First-principles data

NSiTi2 (R3m)
functional: PBEsol+SOC
DOS within ~0.2 eV of EF: 0.321 states/eV per atom
⟨vF⟩: 5.315 10⁵ m/s

Pb4Se2SnTe3 (R3m)
functional: HSE06
atomic volume: 32.0 Å³/atom

Fe2Ga3 (P-3m1)
functional: r²SCAN
atomic volume: 14.8 Å³/atom

C2MoTi (R3m)
functional: mBEEF
atomic volume: 10.2 Å³/atom